hybrid DFT (HSE06) predicts that Sr2GeO4 [P21/m] has an average volume per atom of 15.9 Å³ per atom. GW (G0W0 from r²SCAN) predicts that MgGa2SiN4 [I-42m] (+3% biaxial strain in the (001) plane, other dimensions held) has a calculated bandgap energy of 3.91 eV. DFT (PBEsol) predicts that LaNiCu2 [R3m] has an electronic DOS in a window of about ±0.2 eV centered on the Fermi energy of 0.554 states/eV per atom, a mean Fermi velocity ⟨vF⟩ of 3.546 10⁵ m/s, a Voigt–Reuss–Hill shear modulus of 31.20 GPa, a modulus of elasticity (Hill average) of 84.04 GPa, a C11 of 161.0 GPa and a C12 of 73.18 GPa. hybrid DFT (HSE06) gives ordered CdSiP1.5As0.5 [C2] a directionally averaged hole effective mass (harmonic mean) of 0.264 m_0, a Voigt–Reuss–Hill shear modulus of 41.39 GPa, a modulus of elasticity (Hill average) of 105.8 GPa, a largest normal-mode wavenumber at the simulation cell's Brillouin-zone center of 486.8 cm^-1, a Poisson's ratio from the Hill-averaged bulk and shear moduli of 0.278 and a polycrystalline P-wave velocity of 5.624 km/s. rev-vdW-DF2 gives AlRu3Ti2 [P4/mmm] a calculated bandgap energy of 0.00 eV. DFT (PBEsol) gives Rh3In4 [Cmmm] a resistivity ρ at 300 K of 15.1 μΩ cm. DFT-LDA predicts that TaSc3O [Pm-3m] (remark: without LO-TO splitting) has an ω_max(Γ) of 451 cm^-1. rVV10 predicts that AgHSe [Aem2] (remark: without LO-TO splitting) has an ω_max(Γ) of 2228 cm^-1.